Relaxed structures from a DFT study of interstitial H near the interface of Si2N2O on Si(001)

They can include metastable forms and reference structures, such as a clean host or a free molecule. Learned potentials proposed many of the starting structures, and made any amorphous part.

A periodic cell (H9N50O25Si161, charge +1), relaxed in r2SCAN:
245
Lattice="11.5491 0 0 0 11.5491 0 -0.0578 0.2343 28.0609" pbc="T T T"
O 7.337 7.652 0.116
N 11.329 0.247 0.162
N 3.559 3.231 0.167
Si 5.176 3.651 0.295
Si 6.56 0.02 0.641
Si 9.477 3.931 0.789
Si 1.387 0.292 0.871
O 5.398 5.108 0.927
Si 1.381 7.762 0.91
Si 5.896 7.934 0.876
Si 9.706 0.117 0.971
Si 10.499 7.824 0.989
Si 2.173 3.991 1.055
H 6.021 3.138 1.666
Si 1.912 9.8 2.041
Si 9.666 5.9 2.102
Si 5.855 1.706 2.245
Si 9.777 9.695 2.24
Si 5.976 9.85 2.15
Si 1.726 2.08 2.349
Si 9.555 2.062 2.268
Si 1.988 5.952 2.318
Si 5.684 6.092 2.25
Si 3.898 9.81 3.397
Si 3.808 1.96 3.503
Si 7.714 5.87 3.477
Si 11.54 5.773 3.582
Si 7.823 9.65 3.579
Si 0.111 9.762 3.615
Si 7.706 1.966 3.67
Si 11.422 2.064 3.717
Si 3.863 5.959 3.684
Si 3.855 0.08 4.906
Si 3.879 3.921 4.874
Si 7.695 3.965 4.905
Si 7.717 7.744 4.941
Si 0.026 7.773 4.904
Si 3.895 7.928 4.918
Si 0.007 0.098 5
Si 11.515 3.959 5.041
Si 7.749 11.566 4.973
Si 1.951 0.101 6.308
Si 5.785 0.075 6.278
Si 1.961 3.917 6.268
Si 5.777 3.953 6.264
Si 9.577 3.95 6.333
Si 1.952 7.811 6.274
Si 5.793 7.822 6.309
Si 9.652 7.769 6.301
Si 9.641 0.065 6.358
Si 5.788 2.026 7.623
Si 1.967 5.848 7.61
Si 5.759 5.86 7.645
Si 1.95 2.025 7.659
Si 9.612 2.018 7.676
Si 9.616 5.855 7.687
Si 1.929 9.72 7.661
Si 5.784 9.737 7.679
Si 9.625 9.688 7.695
Si 0.008 2.022 9.005
Si 3.871 2.037 9.002
Si 7.685 2.019 9.021
Si 0.037 5.813 8.981
Si 3.845 5.83 9.018
Si 7.678 5.845 9.027
Si 0.017 9.704 9.034
Si 3.852 9.727 9.032
Si 7.692 9.733 9.053
Si 0.03 7.73 10.325
Si 3.844 7.763 10.337
Si 0.006 0.11 10.369
Si 3.856 0.139 10.373
Si 7.684 0.128 10.409
Si 0.017 3.916 10.405
Si 3.837 3.917 10.422
Si 7.683 3.915 10.417
Si 7.668 7.775 10.358
Si 9.635 7.734 11.635
Si 9.634 0.114 11.729
Si 1.932 0.173 11.729
Si 5.742 7.731 11.707
Si 1.937 7.763 11.699
Si 5.749 0.135 11.774
Si 1.913 3.908 11.82
Si 5.753 3.89 11.795
Si 9.631 3.903 11.766
Si 9.639 9.66 12.945
Si 1.918 9.747 12.954
Si 5.708 9.681 12.984
Si 5.764 5.822 13.118
Si 1.936 5.879 13.119
Si 9.588 5.867 13.061
Si 9.67 1.988 13.179
Si 1.903 2.004 13.264
Si 5.735 2.016 13.256
Si 7.679 9.539 14.199
Si 3.785 9.7 14.337
Si 0.011 9.827 14.278
Si 11.504 5.993 14.39
Si 7.746 1.94 14.528
Si 3.865 5.808 14.508
Si 7.691 5.777 14.473
Si -0.022 2.042 14.692
Si 3.801 1.988 14.707
Si 7.665 11.363 15.584
Si 7.601 7.749 15.733
Si 3.783 7.806 15.722
Si -0.017 7.998 15.665
Si 0.005 4.189 15.847
Si 7.826 3.886 15.908
Si 3.799 11.442 15.908
Si 11.44 11.493 15.938
Si 3.809 4.008 16.077
Si 9.559 8.22 16.904
Si 5.849 10.686 16.88
Si 1.856 7.866 17.078
Si 5.652 8.172 17.068
Si 5.89 3.674 17.217
Si 9.364 11.114 17.16
Si 9.742 4.411 17.322
Si 1.803 4.642 17.319
Si 1.823 11.101 17.253
O 9.276 1.011 17.98
N 1.692 6.301 18.02
N 1.897 9.443 17.982
N 9.103 9.586 18.053
N 6.065 2.192 18.252
H 10.089 3.345 18.287
O 5.317 7.272 18.446
O 1.504 3.504 18.485
Si 9.764 6.574 18.454
N 1.925 0.655 18.6
N 6.291 4.694 18.621
Si 6.144 0.491 18.703
N 8.255 7.144 19.09
Si 1.722 2.201 19.411
Si 5.491 5.975 19.431
Si 8.834 1.459 19.461
Si 6.622 3.261 19.494
Si 8.299 8.84 19.474
N 11.019 7.042 19.627
N 4.849 11.196 19.58
Si 3.312 0.335 19.698
Si 1.113 6.551 19.668
Si 1.657 9.445 19.687
N 7.487 0.471 19.851
N 8.225 3.015 19.945
H 7.914 6.663 19.918
O 6.813 9.368 19.938
N 3.363 2.04 19.972
N 4.093 5.132 20.001
O 0.086 9.643 20.066
N 2.112 7.898 20.333
O 10.105 1.164 20.423
N 2.53 10.621 20.605
Si 4.101 3.408 20.659
Si 10.841 8.378 20.723
Si 5.495 9.99 20.729
O 5.696 3.118 20.84
N 1.324 5.312 20.776
N 0.789 2.49 20.919
O 6.253 6.453 20.853
N 9.225 8.781 20.941
Si 2.981 5.466 21.244
N 4.726 8.575 21.454
Si 7.473 0.327 21.563
Si 10.825 2.071 21.559
Si 8.412 3.268 21.657
O 10.024 3.498 21.765
Si 1.309 3.904 21.772
Si 3.068 8.114 21.806
N 3.032 3.869 21.875
N 6.007 11.119 21.961
H 7.674 4.44 22.107
Si 5.903 7.426 22.136
O 11.501 8.109 22.189
Si 2.398 10.76 22.274
N 8.683 10.969 22.325
N 8.012 1.768 22.459
N 3.038 6.569 22.525
Si 8.677 9.284 22.476
N 7.194 8.411 22.784
O 1.042 11.412 22.81
O 3.585 11.679 22.793
N 2.54 9.235 22.973
Si 5.127 0.295 23.2
N 10.725 1.426 23.181
N 5.14 2.012 23.339
H 6.004 2.533 23.29
Si 9.118 0.722 23.37
N 0.746 4.27 23.425
N 5.352 6.378 23.518
Si 11.07 8.037 23.75
H 6.851 8.7 23.702
Si 0.772 1.076 23.847
N 2.148 2.125 23.906
N 9.748 9.143 23.902
O 7.835 5.883 24.011
Si 3.741 5.962 24
N 10.44 6.487 23.987
Si 3.821 2.591 24.217
N 3.443 4.297 24.439
Si 11.259 5.09 24.44
Si 1.833 3.666 24.641
Si 2.145 9.334 24.625
Si 6.42 6 24.753
N 0.863 8.157 24.84
N 5.461 11.322 24.789
Si 9.145 5.921 24.905
H 1.673 10.648 24.939
N 8.547 11.591 24.885
N 9.83 4.348 25.089
H 5.284 10.371 25.082
Si 9.235 10.063 25.257
O 0.536 0.72 25.416
N 3.216 6.764 25.447
O 6.258 4.62 25.609
O 3.421 9.303 25.705
O 6.392 7.264 25.788
N 4.085 2.007 25.875
N 0.666 5.498 25.876
Si 1.511 6.954 25.888
Si 5.414 0.953 26.013
N 6.855 1.957 26.081
O 8.098 9.25 26.094
Si 8.256 0.992 26.332
N 1.551 3.167 26.296
O 8.845 6.704 26.302
O 10.419 10.509 26.289
N 9.779 1.762 26.355
Si 10.973 0.5 26.534
Si 9.695 3.445 26.514
Si 7.679 7.796 26.622
Si 3.541 7.979 26.654
Si 6.749 3.545 26.76
Si 2.871 2.314 27.02
Si 0.771 4.371 27.245
N 1.981 7.681 27.391
N 8.283 3.876 27.469
O 5.439 11.71 27.455
H 10.049 8.184 27.634
O 2.386 0.922 27.726
N 10.747 4.012 27.739
O 4.678 8.153 27.769
N 8.138 0.323 27.987

A periodic cell (H9N50O25Si161, net moment 1 μB), relaxed in r2SCAN:
245
Lattice="11.5491 0 0 0 11.5491 0 -0.0578 0.2343 28.0609" pbc="T T T"
O 7.338 7.587 0.098
N 11.286 0.217 0.163
Si 4.105 3.013 0.537
Si 6.653 11.477 0.595
Si 9.462 3.936 0.81
Si 1.342 0.25 0.86
Si 5.89 7.741 0.884
Si 1.327 7.797 0.897
Si 9.683 0.095 0.956
Si 10.454 7.851 1.004
Si 2.203 4.242 1.109
H 5.853 4.66 1.625
Si 6.362 1.828 1.924
N 4.685 2.235 1.997
Si 9.636 5.928 2.128
Si 5.96 9.741 2.093
Si 1.875 9.81 2.071
Si 1.638 2.18 2.235
Si 9.504 2.061 2.263
Si 9.752 9.713 2.278
Si 5.753 5.944 2.35
Si 1.876 6.091 2.422
Si 3.657 2.122 3.416
Si 3.906 9.843 3.363
Si 7.747 5.969 3.583
Si 7.782 9.688 3.588
Si 0.086 9.787 3.646
Si 7.709 2.016 3.729
Si 11.382 2.111 3.653
Si 11.463 5.865 3.662
Si 3.838 6.024 3.68
Si 3.884 0.191 4.789
Si 3.818 3.996 4.879
Si 7.693 4.024 4.938
Si 3.892 7.987 4.916
Si 7.749 0.056 4.989
Si 0.018 0.163 4.977
Si 11.485 3.984 5.033
Si 7.737 7.83 5.011
Si 11.537 7.838 4.979
Si 1.988 0.166 6.249
Si 5.764 0.132 6.25
Si 1.925 3.969 6.282
Si 5.742 4.001 6.254
Si 1.955 7.86 6.285
Si 5.779 7.874 6.325
Si 9.654 0.101 6.357
Si 9.57 3.983 6.358
Si 9.643 7.843 6.381
Si 1.944 2.061 7.647
Si 5.772 2.071 7.612
Si 1.946 5.895 7.622
Si 5.745 5.899 7.647
Si 1.939 9.79 7.639
Si 9.606 2.046 7.686
Si 9.611 5.891 7.711
Si 5.767 9.799 7.673
Si 9.634 9.76 7.74
Si 0.008 2.048 9.005
Si 3.861 2.072 8.998
Si 7.67 2.052 9.018
Si 0.03 5.854 9.002
Si 3.832 5.862 9.021
Si 7.663 5.877 9.034
Si 0.039 9.757 9.043
Si 3.845 9.772 9.033
Si 7.676 9.788 9.057
Si 0.033 7.776 10.331
Si 3.835 7.8 10.334
Si 0.01 0.148 10.384
Si 3.849 0.177 10.377
Si 7.669 0.169 10.421
Si 0.016 3.943 10.406
Si 3.829 3.948 10.424
Si 7.673 3.944 10.42
Si 7.66 7.816 10.353
Si 9.63 7.769 11.631
Si 9.629 0.141 11.732
Si 1.932 0.203 11.742
Si 1.935 7.791 11.705
Si 5.734 7.76 11.703
Si 5.737 0.164 11.783
Si 1.909 3.93 11.826
Si 5.745 3.912 11.798
Si 9.627 3.925 11.766
Si 9.634 9.685 12.949
Si 5.699 9.704 12.987
Si 1.915 9.772 12.96
Si 5.758 5.847 13.114
Si 1.934 5.901 13.121
Si 9.588 5.893 13.054
Si 9.668 2.01 13.183
Si 1.9 2.027 13.275
Si 5.727 2.039 13.265
Si 7.672 9.553 14.198
Si 3.778 9.714 14.345
Si 0.007 9.841 14.283
Si 11.502 6.009 14.392
Si 7.742 1.954 14.529
Si 3.861 5.822 14.509
Si 7.689 5.792 14.467
Si 3.795 2.001 14.717
Si -0.025 2.054 14.7
Si 7.659 11.374 15.582
Si 3.777 7.816 15.726
Si 7.599 7.76 15.731
Si -0.015 8.01 15.671
Si 0.004 4.202 15.849
Si 7.822 3.9 15.903
Si 3.791 11.451 15.918
Si 11.44 11.501 15.947
Si 3.806 4.021 16.077
Si 9.558 8.224 16.905
Si 5.844 10.688 16.875
Si 1.855 7.866 17.092
Si 5.649 8.174 17.068
Si 5.885 3.678 17.21
Si 9.359 11.117 17.155
Si 9.739 4.419 17.32
Si 1.804 4.642 17.324
Si 1.82 11.095 17.271
O 9.266 1.018 17.967
N 1.692 6.298 18.029
N 1.901 9.439 18.002
N 9.1 9.59 18.052
N 6.057 2.191 18.241
H 10.087 3.35 18.28
O 5.311 7.267 18.442
O 1.512 3.488 18.476
Si 9.766 6.575 18.454
N 1.914 0.638 18.624
N 6.29 4.694 18.613
Si 6.134 0.486 18.696
N 8.255 7.144 19.083
Si 1.723 2.192 19.419
Si 5.483 5.967 19.428
Si 8.825 1.455 19.452
Si 6.62 3.259 19.482
Si 8.297 8.838 19.473
N 11.02 7.036 19.63
N 4.841 11.178 19.566
Si 3.308 0.321 19.714
Si 1.113 6.538 19.682
Si 1.665 9.436 19.712
N 7.48 0.463 19.837
N 8.221 3.01 19.933
H 7.904 6.661 19.906
O 6.807 9.352 19.937
N 3.366 2.027 19.976
N 4.089 5.12 19.997
O 0.093 9.636 20.081
N 2.111 7.884 20.35
O 10.103 1.159 20.403
N 2.544 10.607 20.636
Si 4.106 3.395 20.663
Si 10.841 8.37 20.73
Si 5.482 9.969 20.722
O 5.702 3.116 20.829
N 1.324 5.29 20.779
O 6.251 6.441 20.845
N 0.788 2.48 20.915
N 9.225 8.776 20.935
Si 2.98 5.449 21.246
Si 7.462 0.31 21.549
Si 10.818 2.065 21.544
N 4.722 8.552 21.459
Si 8.401 3.255 21.649
O 10.012 3.49 21.751
Si 1.317 3.879 21.793
Si 3.065 8.09 21.83
N 3.04 3.855 21.878
N 5.993 11.102 21.938
H 7.665 4.426 22.101
Si 5.899 7.4 22.142
O 11.494 8.087 22.194
Si 2.4 10.735 22.312
N 8.667 10.951 22.316
N 8.002 1.751 22.439
N 3.042 6.54 22.534
Si 8.673 9.267 22.476
N 7.2 8.374 22.784
O 1.036 11.392 22.816
O 3.585 11.633 22.872
N 2.529 9.203 22.998
Si 5.147 0.277 23.2
N 10.708 1.411 23.154
N 5.102 1.997 23.278
H 5.954 2.539 23.271
Si 9.109 0.709 23.354
N 0.75 4.252 23.42
N 5.356 6.334 23.513
Si 0.744 1.069 23.835
Si 11.068 8.011 23.757
H 6.93 8.55 23.751
N 2.087 2.135 23.886
N 9.744 9.122 23.897
Si 3.746 5.91 24.009
O 7.844 5.875 23.995
N 10.45 6.459 23.995
Si 3.768 2.524 24.178
Si 11.253 5.048 24.43
N 3.446 4.247 24.459
Si 1.818 3.672 24.711
Si 2.137 9.298 24.659
Si 6.43 5.966 24.752
N 5.598 11.314 24.752
Si 9.146 5.901 24.9
N 0.857 8.105 24.852
N 8.567 11.593 24.874
H 5.767 10.349 24.99
H 1.637 10.606 24.958
N 9.825 4.331 25.095
Si 9.237 10.056 25.253
O 0.498 0.707 25.395
N 3.216 6.727 25.445
O 6.298 4.607 25.616
O 3.401 9.265 25.746
N 4.015 1.796 25.759
N 0.752 5.37 25.83
O 6.403 7.26 25.753
Si 1.516 6.887 25.885
Si 5.441 0.909 26.004
N 6.846 1.965 26.131
O 8.082 9.241 26.07
Si 8.26 0.995 26.321
O 8.86 6.703 26.285
O 10.434 10.482 26.267
N 9.776 1.771 26.361
N 1.59 3.067 26.358
Si 10.954 0.486 26.532
Si 9.684 3.453 26.538
Si 7.683 7.781 26.607
Si 3.523 7.925 26.668
Si 6.71 3.558 26.82
Si 2.853 2.032 26.992
Si 0.822 4.299 27.287
N 1.955 7.62 27.4
O 5.468 11.67 27.447
N 8.271 3.9 27.483
O 2.276 0.622 27.612
H 9.971 8.232 27.661
O 5.446 3.689 27.833
N 10.757 4.023 27.754
O 4.667 8.012 27.781
N 8.205 11.743 27.904

A periodic cell (H9N50O25Si161, net moment 1 μB), relaxed in r2SCAN:
245
Lattice="11.5491 0 0 0 11.5491 0 -0.0578 0.2343 28.0609" pbc="T T T"
N 3.511 3.226 0.122
H 4.988 5.331 0.12
O 7.348 7.608 0.107
N 11.303 0.259 0.164
Si 5.103 3.851 0.16
Si 6.527 0.096 0.684
Si 9.422 3.928 0.765
Si 1.365 0.293 0.87
Si 1.383 7.753 0.92
Si 5.911 7.838 0.893
Si 9.679 0.126 0.977
Si 2.158 3.968 1.029
Si 10.499 7.819 1.004
O 5.847 3.477 1.589
Si 1.912 9.797 2.043
Si 9.673 5.89 2.111
Si 5.975 9.817 2.129
Si 5.881 1.921 2.206
Si 9.77 9.699 2.246
Si 9.535 2.072 2.274
Si 2.008 5.93 2.302
Si 1.738 2.071 2.357
Si 5.806 6.128 2.43
Si 3.911 9.78 3.394
Si 3.839 1.922 3.486
Si 0.013 5.771 3.58
Si 7.799 5.916 3.579
Si 7.814 9.649 3.583
Si 0.11 9.763 3.615
Si 7.691 1.973 3.683
Si 11.42 2.069 3.704
Si 3.884 5.928 3.674
Si 3.857 0.059 4.899
Si 3.884 3.887 4.863
Si 7.722 3.963 4.931
Si 0.039 7.775 4.91
Si 3.894 7.9 4.911
Si 0.008 0.104 4.998
Si 11.527 3.956 5.042
Si 7.768 7.782 5
Si 7.751 11.572 4.971
Si 1.957 0.096 6.305
Si 5.786 0.069 6.275
Si 1.976 3.916 6.268
Si 5.782 3.95 6.261
Si 1.963 7.812 6.283
Si 5.8 7.818 6.308
Si 9.691 7.798 6.344
Si 9.644 0.067 6.36
Si 9.598 3.957 6.35
Si 5.794 2.022 7.62
Si 1.972 5.846 7.614
Si 5.765 5.857 7.645
Si 1.957 2.021 7.657
Si 9.625 2.018 7.682
Si 9.633 5.863 7.701
Si 1.932 9.723 7.668
Si 5.788 9.733 7.68
Si 9.652 9.711 7.725
Si 0.02 2.02 9.011
Si 3.878 2.036 9.002
Si 7.691 2.019 9.02
Si 0.05 5.816 8.995
Si 3.851 5.831 9.02
Si 7.685 5.846 9.029
Si 3.859 9.73 9.035
Si 0.036 9.717 9.06
Si 7.698 9.734 9.056
Si 0.039 7.734 10.337
Si 3.849 7.765 10.34
Si 0.021 0.119 10.388
Si 3.863 0.141 10.377
Si 7.689 0.13 10.412
Si 0.025 3.916 10.411
Si 3.843 3.918 10.424
Si 7.689 3.915 10.418
Si 7.674 7.776 10.36
Si 9.64 7.736 11.641
Si 9.639 0.117 11.735
Si 1.945 0.18 11.742
Si 5.747 7.733 11.709
Si 1.945 7.767 11.708
Si 5.755 0.138 11.778
Si 1.921 3.909 11.826
Si 5.759 3.891 11.797
Si 9.636 3.903 11.77
Si 9.643 9.662 12.95
Si 5.712 9.683 12.987
Si 1.924 9.751 12.962
Si 5.768 5.824 13.12
Si 1.941 5.88 13.125
Si 9.592 5.867 13.064
Si 9.674 1.99 13.185
Si 1.91 2.009 13.275
Si 5.74 2.019 13.26
Si 7.682 9.541 14.203
Si 3.79 9.703 14.343
Si 0.014 9.83 14.284
Si 11.508 5.995 14.395
Si 7.75 1.943 14.534
Si 3.869 5.809 14.512
Si 7.695 5.778 14.477
Si -0.018 2.044 14.698
Si 3.807 1.992 14.715
Si 7.665 11.366 15.588
Si 3.785 7.808 15.725
Si 7.604 7.751 15.736
Si -0.016 8.001 15.67
Si 7.827 3.889 15.913
Si 0.005 4.192 15.853
Si 3.802 11.445 15.914
Si 11.441 11.496 15.945
Si 3.812 4.012 16.083
Si 9.56 8.223 16.91
Si 5.85 10.688 16.887
Si 1.857 7.868 17.081
Si 5.654 8.174 17.07
Si 5.89 3.677 17.221
Si 9.363 11.117 17.165
Si 9.742 4.415 17.328
Si 1.803 4.645 17.324
Si 1.826 11.103 17.258
O 9.267 1.014 17.984
N 1.689 6.304 18.025
N 1.901 9.444 17.985
N 9.102 9.59 18.057
N 6.061 2.195 18.255
H 10.089 3.349 18.293
O 5.314 7.271 18.444
O 1.504 3.503 18.485
Si 9.763 6.578 18.461
N 1.921 0.654 18.606
N 6.291 4.697 18.624
Si 6.138 0.493 18.71
N 8.253 7.149 19.09
Si 1.719 2.201 19.416
Si 5.488 5.976 19.433
Si 8.827 1.46 19.468
Si 6.62 3.263 19.498
Si 8.295 8.844 19.479
N 11.014 7.046 19.637
N 4.843 11.197 19.585
Si 3.306 0.334 19.709
Si 1.107 6.554 19.673
Si 1.652 9.448 19.689
N 7.479 0.474 19.858
H 7.905 6.668 19.915
O 6.809 9.373 19.934
N 3.36 2.04 19.973
N 8.221 3.016 19.951
N 4.091 5.134 20.003
O 0.077 9.648 20.049
N 2.102 7.901 20.338
O 10.102 1.162 20.422
N 2.519 10.62 20.611
Si 4.098 3.407 20.665
Si 10.839 8.389 20.727
Si 5.492 9.992 20.734
O 5.693 3.122 20.841
N 1.318 5.308 20.771
O 6.257 6.458 20.847
N 0.782 2.489 20.918
N 9.221 8.782 20.945
Si 2.974 5.465 21.243
N 4.718 8.572 21.441
Si 7.465 0.329 21.572
Si 10.82 2.067 21.563
Si 8.406 3.266 21.666
O 10.018 3.495 21.765
Si 1.302 3.901 21.774
Si 3.064 8.112 21.812
N 3.025 3.869 21.872
N 6 11.119 21.968
H 7.671 4.44 22.115
Si 5.896 7.432 22.129
O -0.04 8.149 22.192
Si 2.394 10.755 22.284
N 8.681 10.972 22.324
N 8.006 1.768 22.465
N 3.026 6.565 22.525
Si 8.672 9.289 22.482
N 7.173 8.438 22.77
O 1.031 11.388 22.823
O 3.579 11.692 22.772
N 2.563 9.235 22.986
Si 5.117 0.294 23.21
N 10.717 1.419 23.179
N 5.126 2.011 23.332
Si 9.108 0.719 23.381
H 5.998 2.522 23.365
N 0.738 4.269 23.416
N 5.343 6.383 23.496
H 6.817 8.745 23.677
Si 11.079 8.059 23.755
Si 0.758 1.061 23.853
N 2.128 2.115 23.893
O 7.859 5.974 23.948
N 9.739 9.145 23.909
Si 3.735 5.951 24.001
N 10.463 6.501 23.966
Si 3.805 2.575 24.222
N 3.429 4.285 24.435
Si 11.257 5.096 24.432
Si 1.815 3.653 24.637
Si 2.176 9.335 24.645
Si 6.44 5.988 24.699
N 0.869 8.181 24.849
N 5.434 11.313 24.797
Si 9.151 5.944 24.869
N 8.525 11.587 24.885
H 1.752 10.67 24.95
N 9.813 4.361 25.054
H 5.251 10.361 25.087
Si 9.207 10.06 25.267
O 0.509 0.686 25.412
O 6.33 4.553 25.436
N 3.205 6.753 25.443
O 3.449 9.275 25.727
O 6.384 7.204 25.793
N 4.048 1.981 25.865
N 0.65 5.505 25.87
Si 1.503 6.955 25.891
Si 5.387 0.941 26.035
N 6.824 1.941 26.07
O 8.059 9.234 26.076
Si 8.229 0.996 26.341
N 9.756 1.77 26.329
N 1.498 3.153 26.275
O 8.859 6.713 26.273
O 10.382 10.509 26.305
Si 10.944 0.505 26.538
Si 9.659 3.457 26.485
Si 7.669 7.772 26.61
Si 6.695 3.553 26.712
Si 3.546 7.943 26.672
Si 2.837 2.313 27.015
Si 0.733 4.364 27.238
N 8.246 3.882 27.427
N 1.978 7.67 27.395
O 5.414 11.72 27.481
H 10.048 8.17 27.647
O 2.342 0.912 27.706
N 10.702 4.026 27.716
O 4.679 8.081 27.796
N 8.119 0.342 27.995

A periodic cell (H9N50O25Si161, charge -1), relaxed in r2SCAN:
245
Lattice="11.5491 0 0 0 11.5491 0 -0.0578 0.2343 28.0609" pbc="T T T"
N 3.546 3.244 0.141
O 7.344 7.625 0.116
N 11.32 0.257 0.176
Si 5.232 3.46 0.5
Si 6.528 0.036 0.689
Si 9.182 3.97 0.837
Si 1.38 0.312 0.884
Si 1.397 7.764 0.932
Si 5.903 7.869 0.898
Si 9.692 0.15 0.997
Si 2.189 3.992 1.031
O 5.373 4.993 1.033
Si 10.524 7.826 1.029
H 7.805 4.125 1.57
Si 5.847 1.884 2.106
Si 9.759 5.889 2.13
Si 1.923 9.813 2.05
Si 5.984 9.81 2.138
Si 9.779 9.712 2.243
Si 9.586 2.105 2.264
Si 2.036 5.948 2.32
Si 5.738 6.021 2.264
Si 1.75 2.099 2.363
Si 3.918 9.81 3.401
Si 3.86 1.944 3.472
Si 7.782 5.895 3.469
Si 7.678 2.024 3.582
Si 0.052 5.811 3.603
Si 7.824 9.666 3.585
Si 0.117 9.777 3.62
Si 11.436 2.07 3.712
Si 3.907 5.962 3.696
Si 3.863 0.091 4.902
Si 7.731 0.082 4.92
Si 3.894 3.906 4.861
Si 7.723 3.983 4.878
Si 0.056 7.795 4.925
Si 7.737 7.756 4.944
Si 3.907 7.933 4.925
Si 0.017 0.117 5.005
Si -0.008 3.971 5.037
Si 5.801 3.964 6.244
Si 1.964 0.104 6.31
Si 5.795 0.088 6.268
Si 9.625 0.088 6.328
Si 1.983 3.921 6.266
Si 9.593 3.963 6.32
Si 1.974 7.83 6.293
Si 5.812 7.838 6.311
Si 9.667 7.79 6.306
Si 5.801 2.04 7.612
Si 1.979 5.853 7.611
Si 5.771 5.867 7.636
Si 1.963 2.031 7.659
Si 9.623 2.031 7.665
Si 9.628 5.865 7.682
Si 1.945 9.736 7.676
Si 9.631 9.716 7.685
Si 5.794 9.754 7.678
Si 0.017 2.029 9.001
Si 3.886 2.047 9.001
Si 7.696 2.031 9.015
Si 0.047 5.823 8.981
Si 3.858 5.84 9.017
Si 7.688 5.855 9.023
Si 0.021 9.722 9.033
Si 3.868 9.743 9.041
Si 7.701 9.745 9.051
Si 0.033 7.743 10.323
Si 3.853 7.774 10.339
Si 0.014 0.122 10.373
Si 7.692 0.141 10.409
Si 3.867 0.154 10.38
Si 0.023 3.924 10.403
Si 3.846 3.927 10.423
Si 7.69 3.924 10.415
Si 7.676 7.785 10.356
Si 9.64 7.743 11.638
Si 9.641 0.124 11.733
Si 1.94 0.184 11.734
Si 5.75 7.74 11.71
Si 1.941 7.775 11.698
Si 5.759 0.145 11.78
Si 1.919 3.916 11.821
Si 5.761 3.899 11.798
Si 9.637 3.911 11.768
Si 5.713 9.689 12.989
Si 9.643 9.669 12.951
Si 1.922 9.757 12.96
Si 5.769 5.831 13.122
Si 1.939 5.889 13.121
Si 9.592 5.875 13.064
Si 9.674 1.997 13.185
Si 1.907 2.014 13.271
Si 5.741 2.026 13.263
Si 7.682 9.546 14.208
Si 3.788 9.707 14.344
Si 0.013 9.835 14.287
Si 11.507 6.001 14.396
Si 7.75 1.948 14.537
Si 3.867 5.816 14.513
Si 7.695 5.784 14.48
Si -0.019 2.05 14.7
Si 3.804 1.995 14.715
Si 7.663 11.37 15.595
Si 3.782 7.813 15.73
Si 7.603 7.756 15.742
Si -0.019 8.005 15.675
Si 7.825 3.893 15.917
Si 0.004 4.198 15.856
Si 3.798 11.448 15.918
Si 11.44 11.5 15.949
Si 3.81 4.016 16.085
Si 9.557 8.226 16.919
Si 5.848 10.692 16.894
Si 1.853 7.87 17.089
Si 5.652 8.175 17.078
Si 5.888 3.679 17.227
Si 9.36 11.119 17.172
Si 9.741 4.421 17.333
Si 1.802 4.647 17.331
Si 1.822 11.106 17.267
O 9.266 1.014 17.993
N 1.685 6.306 18.031
N 1.895 9.446 17.992
N 9.098 9.593 18.065
N 6.06 2.195 18.258
H 10.089 3.353 18.294
O 1.505 3.501 18.487
Si 9.762 6.582 18.472
O 5.315 7.27 18.451
N 1.919 0.656 18.614
N 6.292 4.698 18.63
Si 6.135 0.493 18.721
N 8.252 7.153 19.101
Si 1.718 2.204 19.427
Si 5.487 5.975 19.445
Si 8.826 1.457 19.479
Si 6.621 3.263 19.502
Si 8.295 8.848 19.494
N 11.013 7.044 19.647
N 4.84 11.194 19.592
Si 3.303 0.334 19.719
Si 1.108 6.552 19.686
Si 1.649 9.445 19.7
N 7.476 0.474 19.866
H 7.903 6.673 19.927
N 3.361 2.04 19.979
N 8.221 3.015 19.953
N 4.09 5.131 20.007
O 6.808 9.373 19.952
O 0.075 9.642 20.063
N 2.104 7.9 20.345
O 10.104 1.162 20.428
N 2.514 10.62 20.617
Si 4.1 3.405 20.676
Si 10.835 8.384 20.744
O 5.696 3.119 20.843
N 1.321 5.304 20.777
Si 5.489 9.992 20.751
N 0.783 2.49 20.925
O 6.25 6.457 20.86
N 9.219 8.789 20.956
Si 2.975 5.463 21.251
N 4.723 8.571 21.46
Si 7.46 0.331 21.584
Si 10.819 2.067 21.574
Si 8.405 3.267 21.672
O 10.017 3.495 21.763
Si 1.306 3.898 21.794
Si 3.064 8.114 21.824
N 3.028 3.869 21.878
N 5.993 11.125 21.976
H 7.671 4.447 22.105
Si 5.896 7.419 22.158
O 11.498 8.131 22.207
Si 2.383 10.76 22.292
N 8.673 10.973 22.335
N 8.003 1.771 22.47
N 3.029 6.566 22.529
Si 8.671 9.29 22.5
N 7.195 8.398 22.8
O 1.027 11.407 22.826
O 3.57 11.703 22.759
N 2.548 9.238 22.99
Si 5.103 0.307 23.216
N 10.711 1.423 23.188
N 5.104 2.025 23.335
Si 9.103 0.723 23.398
H 5.981 2.521 23.414
N 0.737 4.277 23.417
N 5.339 6.374 23.521
H 6.893 8.62 23.75
Si 11.058 8.043 23.773
Si 0.754 1.074 23.87
N 2.112 2.136 23.912
N 9.739 9.154 23.918
O 7.812 5.845 24.025
Si 3.727 5.951 24.015
N 10.422 6.493 23.975
Si 3.786 2.585 24.245
N 3.41 4.293 24.446
Si 11.25 5.098 24.432
Si 1.795 3.681 24.683
Si 2.15 9.326 24.651
Si 6.394 5.965 24.767
N 5.419 11.315 24.793
Si 9.135 5.898 24.903
N 0.857 8.157 24.853
H 1.694 10.651 24.948
N 8.523 11.593 24.898
N 9.84 4.338 25.058
H 5.276 10.355 25.072
Si 9.213 10.072 25.282
O 0.511 0.687 25.422
N 3.207 6.769 25.444
O 6.153 4.588 25.578
O 3.423 9.291 25.729
O 6.391 7.242 25.788
N 4.046 1.982 25.878
N 0.68 5.474 25.854
Si 1.506 6.939 25.902
Si 5.383 0.935 26.041
N 6.81 1.939 26.061
O 8.069 9.242 26.089
N 9.764 1.765 26.346
N 1.496 3.149 26.315
O 8.857 6.715 26.282
O 10.393 10.511 26.312
Si 8.227 1.016 26.358
Si 9.678 3.462 26.518
Si 10.949 0.51 26.555
Si 7.676 7.78 26.624
Si 3.54 7.959 26.674
Si 6.659 3.535 26.771
Si 2.851 2.333 27.044
N 8.233 3.886 27.335
Si 0.685 4.35 27.282
N 1.978 7.67 27.4
O 5.421 11.692 27.476
O 2.368 0.919 27.727
H 10.069 8.164 27.669
N 10.657 4.061 27.761
O 4.684 8.109 27.78
N 8.12 0.35 28.011
